Calculated properties

| Compound | Space group | System | Method | Remark | Result |
|---|---|---|---|---|---|
| fluorite calcium difluoride | - | interstitial H atom, Δμ_i = 0 for all elements, relative to the elemental phases | r2SCAN with HSE06 band edges | not checked against measurements | defect formation energy at mid-gap 1.14 eV; preferred defect charge q with the electron chemical potential at mid-gap 1 e |
| gaseous N(OH) | - | name: hydroxonitrogen | ωB97M-V//ωB97X-D3(BJ) | - | spin multiplicity of the lowest electronic state 3 |
| amorphous indium zinc oxide with an atomic In:Zn ratio of 1:5 | - | In atom (neighbours O at 2.12, 2.16, 2.19 and 2.32 Å; H at 1.82 Å; nearest metal Zn at 3.06 Å; 1.82 Å from the defect) at an O vacancy holding one H (charge +1; as H on metal; the missing O was bonded to 3 In; nearest metals In at 2.1 Å, In at 2.2 Å, In at 2.9 Å, In at 3.5 Å and Zn at 3.6 Å) | r2SCAN ΔSCF | not checked against measurements; a learned potential made the glass; without the cell's charged background, about 0.2 eV higher per unit of positive charge | ΔBE(In 3d) relative to the In mean in the defect-free film 0.28 eV |
| α-cristobalite SiO2(101) with 4.9 single silanols per nm² | - | surface O atom (bonded to Si, and to Hf of the adsorbate; 0.4 Å below the adsorbate-free surface's top heavy atom) beside the adsorbed product of the step O-Hf(C5H5)(NMe2)2* + H2O → O-Hf(NMe2)2(OH)* + CpH (earlier: HfCp(NMe2)3 binds at O-H and loses NMe2 as HNMe2), coverage 0.61 per nm² | PBEsol ΔSCF on r2SCAN+rVV10 geometries | its lab check passed, but had no case like this; the product may have lower forms | O 1s BE (vs. E_vac of the adsorbate-free surface, one-point calibration to experiment) 536.97 eV; O 1s relative binding energy (substrate line set to zero) -0.97 eV |
| pseudomorphic Os on Mo(110) | - | 2 monolayers | r2SCAN+rVV10 | - | WF 5.22 eV; shortest distance between the first layer and substrate Mo atoms 2.69 Å; Bader partial charge per atom in the first layer -0.20 e; size of the outermost atomic layer's Hirshfeld spin moment, per atom 0.00 μ_B; top-layer d-band center, ε_d − E_F -1.73 eV |
| pristine (-111) facet of m-HfO2 | - | surface O atom (bonded to O and 3 Hf; 2.2 Å below the adsorbate-free surface's top heavy atom) beside reacted F2 (split into 2 × F (on Hf)), at a coverage of 0.76/nm² | r2SCAN+rVV10 | other products may be lower | d(O–O) 1.47 Å; min. O-Hf bond distance 2.19 Å; longest O-Hf bond distance 2.31 Å |
| amorphous phase of CaMgSi2O6 | - | reaction Ca-O + H2O → Ca-OH + H-O of one molecule with one Ca-O bond, at one 2.45 Å bond picked for a low transition state and for a low product, with the attacked Ca bonded to 5 O, and the leaving O to 1 Si, 1 Mg and 1 Ca at angles of 98° and 137° to the bond | r2SCAN on r2SCAN+rVV10 geometries | not checked against measurements; a learned potential made the glass; other bonds change too; the search is unsure in glasses with a metal | pre-reactive complex energy relative to the separated reactants (free molecule and empty glass) -0.61 eV |
| PO adspecies on the Al termination of CuAl2(001) (theta phase) | - | - | rev-vdW-DF2 | - | nearest-neighbour O_ads–Al_surf distance 1.77 Å; nearest-neighbour P_ads–Al_surf distance 2.40 Å; intramolecular O–P bond length of the adsorbed species 1.66 Å |
| monoclinic indium gallium zinc oxide | P2/m | N-Zn pair (N_O–Zn_Ga), Ga and Zn ordered in rows, charge +1, spin 1/2, on the O site with 2 Ga and 2 Zn at a mean 1.99 Å, about Cs symmetry, nucleus: N with 1 O at 1.35 Å, 1 Ga at 1.88 Å and 2 Zn at 2.18 to 2.20 Å, part of the defect and with the most spin | r2SCAN on HSE06 geometries | this charge is never the stable one; in a test radical the isotropic part was over 25% off the all-electron value | a_iso(¹⁴N) 37.9 MHz; dipolar hyperfine coupling T of ¹⁴N (A∥ = A_iso + 2T) 28.6 MHz |
| decomposition of the PH adsorbate to H and P adatoms on silicon-terminated tetragonal MoSi2(112) | - | - | harmonic transition-state theory on RPBE//rev-vdW-DF2 | the surface itself rearranges; the barrier may be too low, as DFT didn't follow the whole path | log10(k_1/s⁻¹), forward step, T = 200 °C 11.5; log10(k_1/s⁻¹), forward step, T = 300 °C 11.7; log10(k_1/s⁻¹), forward step, T = 400 °C 11.9; log10 of the reverse rate constant in s⁻¹ at 300 °C, per site at unit coverages 4.8 |
| 3-atom Rh cluster on β-Si3N4(0001) with 6.0 Si-H and 6.0 NH per nm² | - | lowest-energy motif found, surface reactions not excluded | r2SCAN+rVV10 | this method missed its lab check; it reacts with the surface, and a lower structure may well be missing | E_b/n relative to isolated adatoms (positive = attractive) 0.94 eV; formation energy per atom with respect to bulk metal 1.80 eV; binding energy per atom relative to free atoms (positive = bound) 3.99 eV |
| interstitially incorporated Ir in amorphous TiSi | - | starting positions at the largest voids, after relaxation, mean over sites | DFT-r2SCAN | a learned potential made the glass | Bader partial charge of iridium at the transition state of the lowest-activation-energy hop -2.01 e; Bader volume of Ir at the transition state of the easiest hop 23.2 Å³; Ir magmom at the transition state of the easiest hop 0.0 μ_B; Ir nearest-neighbor distance in the transition state of the easiest hop 2.36 Å |
| tetragonal zirconium(IV) oxide | - | interstitial Ni atom | DFT-HSE06 | - | nearest-neighbor Ni-O distance (charge state +4) 1.82 Å; nearest-neighbor Ni-O distance (charge state +3) 1.82 Å; nearest-neighbor Ni-O distance (charge state +2) 1.99 Å; nearest-neighbor Ni-O distance (charge state +1) 2.00 Å; nearest-neighbor Ni-O distance (charge state 0) 1.99 Å |
| *NHN → *NH + *N over Ru(10-15) | - | - | rev-vdW-DF2 | not checked against measurements | reaction energy relative to isolated adsorbed species, without coadsorbate interactions -1.22 eV |
| BN | F-43m | slip by 1/6[11-2] on (111), in the glide set, with 10×10²⁰ free electrons per cm³ | LDA on r2SCAN geometries | not checked against measurements | γ_us (normal relaxation only) 3652 mJ/m²; generalized stacking fault energy (GSFE) at the end of the slip path, relaxed only normal to the fault plane 253 mJ/m² |
| amorphous Ta2O5 with 4.7×10¹⁴ OH/cm² | - | reaction O-H* + Hf(NMe2)4 → O-Hf(NMe2)3* + HNMe2 (Hf(NMe2)4 = tetrakis(dimethylamido)hafnium) at a full inhibitor layer of (dimethylamino)trimethylsilane (bound by SiMe3(NMe2) + H* → SiC3H9* + C2H7N; 3.9 per nm²), 1.27 nm² periodic slab, gas held at 10 Pa | transition-state theory on rev-vdW-DF2//r2SCAN+rVV10 | not checked against measurements; from a constrained structure, not a true saddle; one patch of a glass that a learned potential made; the slab has a lower form; with estimated vibrations | log10 k_fwd (k_fwd in s⁻¹, adsorbed reactant) at 250 °C -47.0 |